{"compound": "Zr2WMoS8", "space_group": "Pm", "method": "HSE06+D3(BJ)", "remark": "doubtful: the average over energy may be far from the value at the Fermi level itself, and can even change the other way", "average DOS within approximately ±0.4 eV of the Fermi level [states/eV per atom]": 0.338}
{"compound": "Zn3Sb2O6", "space_group": "P21/c", "method": "PBEsol", "Debye characteristic temperature from elastic data [K]": 243.1}